Computed values

La2O3(0001) (hexagonal phase, clean surface), N atom (bonded to 2 C and Hf) of intact adsorbed Hf(NMe2)4, surface coverage 0.83 nm⁻² by r2SCAN ΔSCF on r2SCAN+rVV10 geometries (remark: its lab check passed, but had no case like this; a little less sure, as it converged slowly) -> BE(N 1s) relative to E_vac of the surface prior to adsorption (single-line experimental calibration) 401.77 eV
cubic Y2O3 (Ia-3, cubic), Sb at the Y position (SbY), Y site surrounded by 6 O atoms averaging 2.28 Å away, m_tot(q = 0) = 0 μB, m_tot(q = -1) = 1 μB, q = -1 not in its ground-state configuration by HSE (remark: one charge is never the lowest (negative U); from an extrapolated curve; such values missed their lab check) -> reorganisation energy λ for q = -1, starting at the q = 0 equilibrium geometry 1.81 eV, S (q = -1, from the q = 0 geometry) 77